DFT results

[LDA] BaMgO4 (No. 5): theoretical band gap = 2.23 eV